Calculated properties

optB88-vdW//rev-vdW-DF2 predicts that *BHBr₂ → *BBr₂ + *H over Mo(111) (remark: the same calculation in rev-vdW-DF2 missed its lab check; only an estimate, as no saddle converged; a reactant or product has no intact minimum; further bonds break past the saddle) has a forward barrier Ea,fwd, referenced to the adsorbed reactant of 0.77 eV and a transition-state level on the energy profile, with the gas-phase reactant as zero of -2.13 eV.
optB88-vdW//rev-vdW-DF2 predicts that AlH(CH₃)Cl_ads → AlH(CH₃)_ads + Cl_ads on aluminum-terminated Al₃Ti(110) (remark: the same calculation in rev-vdW-DF2 missed its lab check; the top lies below the separated reactants or products) has a forward barrier Ea,fwd, referenced to the adsorbed reactant of 0.22 eV and a transition-state level on the energy profile, with the gas-phase reactant as zero of -1.53 eV.